Q: What does DFT (PBEsol) give for Se replacing Cu at the Σ5 [001](210) symmetrical tilt boundary of fcc Cu (0.14 nm² of GB area per Se atom, stretched perpendicular to the GB plane at 0 K, in-plane lattice parameters fixed, bicrystal of 30 sites, 3.6 Å minimum width, GBs 12 Å apart, strain measured from the undoped bicrystal length, tension taken as positive) (remark: a rearranged structure's, as it has already given way in part)?
A: The normal stress under 15% tensile strain is 7.0 GPa, the normal stress under 18% tensile strain is 9.6 GPa and the normal stress under 18.75% tensile strain is 9.8 GPa.